{"formula": "α-aluminium oxide", "sg": "R-3c", "case": "N-on-O substitution, charge +5, N relaxed off the site, like an interstitial beside a vacancy, no free-carrier scattering, 1e20 defects/cm³, averaged over directions", "xc": "HSE06 (partly with r2SCAN force constants) + T-matrix and Boltzmann transport", "remark": "the same calculation in r2SCAN missed its lab check on dopants that give free carriers; the defect's scattering is probably a little low", "lattice thermal conductivity κL at 300 K for a boundary mean free path of 20 nm [W m⁻¹ K⁻¹]": 8.87, "lattice thermal conductivity κL at 300 K for a boundary mean free path of 100 nm [W m⁻¹ K⁻¹]": 13.3, "lattice thermal conductivity κL at 300 K for a boundary mean free path of 1000 nm [W m⁻¹ K⁻¹]": 19.6}
{"formula": "MgO", "sg": "Fm-3m", "case": "Rh on Mg's site, charge +1, no free-carrier scattering, 1e20 defects/cm³", "xc": "r2SCAN + T-matrix and Boltzmann transport", "remark": "this method missed its lab check on dopants that give free carriers; the defect's scattering is probably a little low", "phonon thermal conductivity at 300 K with defect-induced force-constant changes but no mass difference [W m⁻¹ K⁻¹]": 50.5}
{"formula": "zinc-blende InP", "sg": "F-43m", "case": "Ge on In's site, charge +1, no free-carrier scattering, 1e20 defects/cm³", "xc": "PBEsol (partly with r2SCAN force constants) + T-matrix and Boltzmann transport", "remark": "the same calculation in r2SCAN missed its lab check on dopants that give free carriers; the defect's scattering is probably a little low", "phonon thermal conductivity at 300 K with defect-induced force-constant changes but no mass difference [W m⁻¹ K⁻¹]": 35.2}
{"formula": "rutile stannic oxide", "sg": "P4_2/mnm", "case": "Ga-on-Sn substitution, charge -1, no free-carrier scattering, 1e20 defects/cm³, averaged over directions", "xc": "PBEsol (partly with r2SCAN force constants) + T-matrix and Boltzmann transport", "remark": "the same calculation in r2SCAN missed its lab check on dopants that give free carriers; the defect's scattering is probably a little low", "phonon thermal conductivity at 300 K with defect-induced force-constant changes but no mass difference [W m⁻¹ K⁻¹]": 34.3}
{"formula": "diamond cubic elemental silicon", "case": "substitutional W, neutral, 2 unpaired electrons", "xc": "HSE06 (partly with r2SCAN force constants) + T-matrix and Boltzmann transport", "remark": "the same calculation in r2SCAN missed its lab check; leaves out scattering by the defect's spin or reorientation; rough, as it's largely extrapolated to long waves; from a small supercell, whose images affect the defect strongly", "kL (300 K, defect conc. 1e21 cm⁻³) [W m⁻¹ K⁻¹]": 16.7}
{"formula": "4H-carborundum", "case": "vanadium-on-C substitution, 4H polytype, quasi-cubic (k) C site, neutral, 3 unpaired electrons, V relaxed off the site, like an interstitial beside a vacancy, 1e20 defects/cm³", "xc": "r2SCAN + T-matrix and Boltzmann transport", "remark": "this method missed its lab check; leaves out scattering by the defect's spin or reorientation", "lattice thermal conductivity perpendicular to the c axis at 300 K [W m⁻¹ K⁻¹]": 174, "phonon thermal conductivity parallel to the c-axis at T = 300 K [W m⁻¹ K⁻¹]": 162}
{"formula": "w-aluminium nitride", "case": "Sb-on-Al substitution, neutral, 1e20 defects/cm³, averaged over directions", "xc": "HSE06 (partly with r2SCAN force constants) + T-matrix and Boltzmann transport", "remark": "the same calculation in r2SCAN missed its lab check", "lattice thermal conductivity at 300 K with defect scattering from the mass difference only [W m⁻¹ K⁻¹]": 139, "phonon thermal conductivity at 300 K with defect-induced force-constant changes but no mass difference [W m⁻¹ K⁻¹]": 137}
{"formula": "zincblende gallium(III) arsenide", "case": "H in an interstitial position, charge +1, no free-carrier scattering", "xc": "HSE06 (partly with r2SCAN force constants) + T-matrix and Boltzmann transport", "remark": "the same calculation in r2SCAN missed its lab check on dopants that give free carriers; the defect's scattering is probably a little low; from a small supercell, whose images affect the defect strongly; rough, as an atom is too loosely held to be harmonic", "300 K lattice thermal conductivity at a defect density of 1E17 cm-3 [W m⁻¹ K⁻¹]": 46.1, "lattice thermal conductivity at 300 K for a defect concentration of 1 × 10¹⁸ cm⁻³ [W m⁻¹ K⁻¹]": 45.6, "κL at 300 K with 1 × 10¹⁹ defects/cm³ [W m⁻¹ K⁻¹]": 41.5, "κ_latt(300 K) at a defect concentration of 1×10²⁰ cm⁻³ [W m⁻¹ K⁻¹]": 28.1, "kL (300 K, defect conc. 1e21 cm⁻³) [W m⁻¹ K⁻¹]": 11.9}
{"formula": "wurtzite ZnO", "sg": "P63mc", "case": "Ga on Zn's site, charge +1, no free-carrier scattering, 1e20 defects/cm³, averaged over directions", "xc": "HSE06 (partly with r2SCAN force constants) + T-matrix and Boltzmann transport", "remark": "the same calculation in r2SCAN missed its lab check on dopants that give free carriers", "lattice thermal conductivity at 300 K with defect scattering from the mass difference only [W m⁻¹ K⁻¹]": 54.1}
{"formula": "zincblende aluminium phosphide", "sg": "F-43m", "case": "In-on-Al substitution, neutral", "xc": "HSE06 (partly with r2SCAN force constants) + T-matrix and Boltzmann transport", "remark": "the same calculation in r2SCAN missed its lab check", "300 K lattice thermal conductivity at a defect density of 1E17 cm-3 [W m⁻¹ K⁻¹]": 105, "lattice thermal conductivity at 300 K for a defect concentration of 1 × 10¹⁸ cm⁻³ [W m⁻¹ K⁻¹]": 99.9, "κL at 300 K with 1 × 10¹⁹ defects/cm³ [W m⁻¹ K⁻¹]": 82.2, "κ_latt(300 K) at a defect concentration of 1×10²⁰ cm⁻³ [W m⁻¹ K⁻¹]": 47.1, "kL (300 K, defect conc. 1e21 cm⁻³) [W m⁻¹ K⁻¹]": 16.4}
{"formula": "bixbyite In2O3", "sg": "Ia-3", "case": "Cu on In's site, S6-symmetric In site, charge +2, no free-carrier scattering, 1e20 defects/cm³", "xc": "r2SCAN + T-matrix and Boltzmann transport", "remark": "this method missed its lab check on dopants that give free carriers; the defect's scattering is probably a little low; sensitive to a small gap between the defect's levels", "phonon thermal conductivity at 300 K with defect-induced force-constant changes but no mass difference [W m⁻¹ K⁻¹]": 12.2}
{"formula": "IGZO (ZnInGaO4)", "sg": "R3m", "case": "Li in an interstitial position, ordered model, charge +1, no free-carrier scattering, averaged over directions", "xc": "PBEsol (partly with r2SCAN force constants) + T-matrix and Boltzmann transport", "remark": "the same calculation in r2SCAN missed its lab check on dopants that give free carriers; the defect's scattering is probably a little low; the real, disordered material conducts heat much less well", "300 K lattice thermal conductivity at a defect density of 1E17 cm-3 [W m⁻¹ K⁻¹]": 23.2, "lattice thermal conductivity at 300 K for a defect concentration of 1 × 10¹⁸ cm⁻³ [W m⁻¹ K⁻¹]": 23.2, "κL at 300 K with 1 × 10¹⁹ defects/cm³ [W m⁻¹ K⁻¹]": 22.8, "κ_latt(300 K) at a defect concentration of 1×10²⁰ cm⁻³ [W m⁻¹ K⁻¹]": 20.5, "kL (300 K, defect conc. 1e21 cm⁻³) [W m⁻¹ K⁻¹]": 13.9}
{"formula": "monoclinic HfO2", "sg": "P21/c", "case": "H on O's site, threefold O site, charge +1, no free-carrier scattering, 1e20 defects/cm³, axes a < b < c", "xc": "r2SCAN + T-matrix and Boltzmann transport", "remark": "this method missed its lab check on dopants that give free carriers; the defect's scattering is probably a little low; the host's anharmonic force constants fit less well than usual", "κph (∥ a, 300 K) [W m⁻¹ K⁻¹]": 12.2, "κL along b at 300 K [W m⁻¹ K⁻¹]": 13.4, "lattice thermal conductivity κL along c* at 300 K [W m⁻¹ K⁻¹]": 10.4}
{"formula": "zinc-blende GeSi", "sg": "F-43m", "case": "S on Ge's site, ordered model, charge +1, 1 unpaired electron, no free-carrier scattering, 1e20 defects/cm³", "xc": "r2SCAN + T-matrix and Boltzmann transport", "remark": "this method missed its lab check on dopants that give free carriers; leaves out scattering by the defect's spin or reorientation; rough, as its electronic state depends on the k-points; the real, disordered material conducts heat much less well; its structure depends on the supercell's size", "lattice thermal conductivity κL at 300 K for a boundary mean free path of 20 nm [W m⁻¹ K⁻¹]": 7.86, "lattice thermal conductivity κL at 300 K for a boundary mean free path of 100 nm [W m⁻¹ K⁻¹]": 15.8, "lattice thermal conductivity κL at 300 K for a boundary mean free path of 1000 nm [W m⁻¹ K⁻¹]": 27.6}
{"formula": "c-boron nitride", "case": "Mg-on-B substitution, charge +1, 2 unpaired electrons, no free-carrier scattering", "xc": "HSE06 (partly with r2SCAN force constants) + T-matrix and Boltzmann transport", "remark": "the same calculation in r2SCAN missed its lab check on dopants that give free carriers; the defect's scattering is probably a little low; leaves out scattering by the defect's spin or reorientation; rough, as its spin state depends on the k-points", "300 K lattice thermal conductivity at a defect density of 1E17 cm-3 [W m⁻¹ K⁻¹]": 901, "lattice thermal conductivity at 300 K for a defect concentration of 1 × 10¹⁸ cm⁻³ [W m⁻¹ K⁻¹]": 870, "κL at 300 K with 1 × 10¹⁹ defects/cm³ [W m⁻¹ K⁻¹]": 710, "κ_latt(300 K) at a defect concentration of 1×10²⁰ cm⁻³ [W m⁻¹ K⁻¹]": 378, "kL (300 K, defect conc. 1e21 cm⁻³) [W m⁻¹ K⁻¹]": 132}
{"formula": "germanium-I", "case": "substitutional Ga, charge -1, no free-carrier scattering", "xc": "HSE06 (partly with r2SCAN force constants) + T-matrix and Boltzmann transport", "remark": "the same calculation in r2SCAN missed its lab check on dopants that give free carriers", "300 K lattice thermal conductivity at a defect density of 1E17 cm-3 [W m⁻¹ K⁻¹]": 66.5, "lattice thermal conductivity at 300 K for a defect concentration of 1 × 10¹⁸ cm⁻³ [W m⁻¹ K⁻¹]": 66.4, "κL at 300 K with 1 × 10¹⁹ defects/cm³ [W m⁻¹ K⁻¹]": 66.0, "κ_latt(300 K) at a defect concentration of 1×10²⁰ cm⁻³ [W m⁻¹ K⁻¹]": 62.1, "kL (300 K, defect conc. 1e21 cm⁻³) [W m⁻¹ K⁻¹]": 46.2}
{"formula": "β-gallia", "sg": "C2/m", "case": "Fe-on-Ga substitution, octahedral Ga site, neutral, 5 unpaired electrons, 1e20 defects/cm³, axes b < c < a", "xc": "HSE06 (partly with r2SCAN force constants) + T-matrix and Boltzmann transport", "remark": "the same calculation in r2SCAN missed its lab check; leaves out scattering by the defect's spin or reorientation; the change in the bonds probably reaches beyond the atoms calculated", "κph (∥ a, 300 K) [W m⁻¹ K⁻¹]": 12.2, "κL along b at 300 K [W m⁻¹ K⁻¹]": 19.8, "lattice thermal conductivity κL along c* at 300 K [W m⁻¹ K⁻¹]": 16.4}
{"formula": "C", "sg": "Fd-3m", "case": "In on C's site, charge -1, no free-carrier scattering, 1e20 defects/cm³", "xc": "HSE06 (partly with r2SCAN force constants) + T-matrix and Boltzmann transport", "remark": "the same calculation in r2SCAN missed its lab check on dopants that give free carriers; from a small supercell, whose images affect the defect strongly", "lattice thermal conductivity κL at 300 K for a boundary mean free path of 20 nm [W m⁻¹ K⁻¹]": 63.1, "lattice thermal conductivity κL at 300 K for a boundary mean free path of 100 nm [W m⁻¹ K⁻¹]": 169, "lattice thermal conductivity κL at 300 K for a boundary mean free path of 1000 nm [W m⁻¹ K⁻¹]": 307}
{"formula": "beta-trisilicon tetranitride", "case": "Pt-on-Si substitution, charge -4, Pt relaxed off the site, no free-carrier scattering, 1e20 defects/cm³, averaged over directions", "xc": "PBEsol (partly with r2SCAN force constants) + T-matrix and Boltzmann transport", "remark": "the same calculation in r2SCAN missed its lab check on dopants that give free carriers; the defect's scattering is probably a little low; this method makes the pure crystal's conductivity far too high", "phonon thermal conductivity at 300 K with defect-induced force-constant changes but no mass difference [W m⁻¹ K⁻¹]": 68.2}
{"formula": "zincblende indium(III) arsenide", "case": "H in an interstitial position, charge +1, no free-carrier scattering, 1e20 defects/cm³", "xc": "r2SCAN + T-matrix and Boltzmann transport", "remark": "this method missed its lab check on dopants that give free carriers; the defect's scattering is probably a little low; the host's gap nearly or wholly closes in this functional; rough, as an atom is too loosely held to be harmonic", "lattice thermal conductivity κL at 300 K for a boundary mean free path of 20 nm [W m⁻¹ K⁻¹]": 2.70, "lattice thermal conductivity κL at 300 K for a boundary mean free path of 100 nm [W m⁻¹ K⁻¹]": 5.03, "lattice thermal conductivity κL at 300 K for a boundary mean free path of 1000 nm [W m⁻¹ K⁻¹]": 8.35}
{"formula": "wurtzite gallium(III) nitride", "case": "O-on-N substitution, charge +1, no free-carrier scattering, 1e20 defects/cm³, averaged over directions", "xc": "PBEsol (partly with r2SCAN force constants) + T-matrix and Boltzmann transport", "remark": "the same calculation in r2SCAN missed its lab check on dopants that give free carriers; the defect's scattering is probably a little low", "lattice thermal conductivity κL at 300 K for a boundary mean free path of 20 nm [W m⁻¹ K⁻¹]": 18.6, "lattice thermal conductivity κL at 300 K for a boundary mean free path of 100 nm [W m⁻¹ K⁻¹]": 48.6, "lattice thermal conductivity κL at 300 K for a boundary mean free path of 1000 nm [W m⁻¹ K⁻¹]": 108}
{"formula": "zincblende boron monophosphide", "case": "H-on-P substitution, neutral, H relaxed off the site, 1e20 defects/cm³", "xc": "HSE06 (partly with r2SCAN force constants) + T-matrix and Boltzmann transport", "remark": "the same calculation in r2SCAN missed its lab check; from a small supercell, whose images affect the defect strongly", "lattice thermal conductivity at 300 K with defect scattering from the mass difference only [W m⁻¹ K⁻¹]": 359, "phonon thermal conductivity at 300 K with defect-induced force-constant changes but no mass difference [W m⁻¹ K⁻¹]": 142}
{"formula": "zincblende aluminium antimonide", "case": "H-on-Sb substitution, charge -2, H relaxed off the site, like an interstitial beside a vacancy, no free-carrier scattering", "xc": "r2SCAN + T-matrix and Boltzmann transport", "remark": "this method missed its lab check on dopants that give free carriers; the defect's scattering is probably a little low; rough, as an atom is too loosely held to be harmonic", "300 K lattice thermal conductivity at a defect density of 1E17 cm-3 [W m⁻¹ K⁻¹]": 61.3, "lattice thermal conductivity at 300 K for a defect concentration of 1 × 10¹⁸ cm⁻³ [W m⁻¹ K⁻¹]": 52.7, "κL at 300 K with 1 × 10¹⁹ defects/cm³ [W m⁻¹ K⁻¹]": 29.1, "κ_latt(300 K) at a defect concentration of 1×10²⁰ cm⁻³ [W m⁻¹ K⁻¹]": 8.30}
{"formula": "monoclinic zirconium oxide", "case": "B-on-Zr substitution, charge -1, B relaxed off the site, like an interstitial beside a vacancy, no free-carrier scattering, 1e20 defects/cm³, averaged over directions", "xc": "r2SCAN + T-matrix and Boltzmann transport", "remark": "this method missed its lab check on dopants that give free carriers; the host's anharmonic force constants fit less well than usual", "lattice thermal conductivity at 300 K with defect scattering from the mass difference only [W m⁻¹ K⁻¹]": 10.4}